Computed values

Q: What does DFT (r2SCAN) give for an O atom (neighbours Ga at 1.83 Å (which has 4 O), Ga at 1.86 Å (3 O), In at 2.22 Å (6 O); 3.11 Å from the defect) at an O vacancy (charge +1; the missing O was bonded to 2 In and 1 Ga; nearest metals In at 2.4 Å, In at 2.5 Å, Ga at 3.1 Å, Ga at 3.1 Å and In at 3.5 Å) in amorphous InGaZnO4 with a low mass density of 5.24 g cm⁻³ (remark: not checked against measurements; a learned potential made the glass; this form is never the stable one in HSE06)?
A: The isotropic component of the ¹⁷O hyperfine tensor is -55.4 MHz, the principal ¹⁷O HFCC (smallest in magnitude) is -43.6 MHz, the intermediate-magnitude ¹⁷O A-tensor principal component is -44.1 MHz and the ¹⁷O HFC tensor principal value of greatest magnitude is -78.4 MHz.